Simulation summary

- Au1 In2 Sb2 in No. 13, (001) surface plane, d_slab = 11.4 Å: r²SCAN WF 4.30 eV